amorphous HfO2 surface of 6.7 OH/nm² carrying the O-MoOF3* product of the MoOF4 step O-H* + MoOF4 → O-MoOF3* + HF, reaction MoOF3* + H2 → MoHOF2* + HF, 1.19 nm² cell by r2SCAN+rVV10 (remark: not checked against measurements; one patch of a glass that a learned potential made; the precursor's own reaction is doubtful) => ΔEr for forming the adsorbed products from the non-interacting reactants 0.89 eV, ΔE_rxn (separated reactants → separated products) 1.49 eV, desorption energy E_des of the gas-phase product 0.60 eV